Compound & Space group & Case & Method & Longest distance from Ni to its first shell of neighbours [Å] & Strain normal to the (001) plane [%] \\
\hline
orthorhombic NiB (nickel monoboride) & No. 63 & +3% biaxial strain in the (001) plane & GGA-PBEsol & 2.202 & -2.788 \\